rev-vdW-DF2 run on MoF5 adsorbed on silicon-terminated Mo3Si(110) after deposition of 17.7 at./nm² of silicon, in-plane cell area 1.35 nm² (remark: the surface itself rearranges; the search may have missed a lower arrangement of the layer) finished: shortest adsorbate-to-substrate Mo–Si bond distance = 2.44 Å, shortest adsorbate-to-substrate F–Si bond distance = 1.74 Å, length of the longest Mo-F bond within the adsorbed species = 2.29 Å